Calculated properties

(11-20) GaInN2 surface in R-3m, 4.7 Å thin film | MACE-MPA-0+D3(BJ) (machine-learned potential) | surface formation energy 1.9 J/m^2
(010) Si2SrZn2 surface in Imm2, 4.4 Å thin film | DFT (PBEsol) | surface formation energy 1.0 J/m^2